DFT results

WZr<sub>2</sub>Si<sub>2</sub> (space group P4/mbm) was studied in r²SCAN, where its density equals 8.24 g/cm³, its energy above competing phases equals 27 meV/atom, its cohesive energy equals 6.51 eV/atom and its states at Fermi level equals 0.28 per eV per atom.

Within r²SCAN, Y2Zn (space group Pnma) is found to have a density of 5.20 g/cm³, an energy above competing phases of -16 meV/atom, a cohesive energy of 3.51 eV/atom and a states at Fermi level of 0.32 per eV per atom.